DFT results

At the HSEsol level, Sn4HgSeTe4 (I4mm) shows a calculated band gap of 0.00 eV.

According to r2SCAN, SrRhAg2F8 (I-4m2) (under an applied pressure of 6 GPa) has a volume of 12.8 Å³/atom.

According to rVV10, InSe (C2/m) ((100) biaxial strain, ε = -0.5%) (remark: doubtful: it relaxed to a cell whose proportions differ from the given one's by over 8%) has a volume of 27.7 Å³/atom.

At the r2SCAN level, Pd5Si (Amm2) (in the Cu5Si lattice) shows a mean distance to the nearest neighbour of 2.454 Å and a mean distance from the Pd site to its 12 nearest neighbours of 2.556 Å.